First-principles data

gold at the Σ9 (221)[1-10] symmetric tilt grain boundary in fcc copper, substituting for Cu 3.4 Å from the boundary plane, one solute atom per 0.77 nm² by r2SCAN meta-GGA (remark: this method missed its lab check) => segregation energy relative to a substitutional site in bulk Cu (negative = favorable segregation) -0.03 eV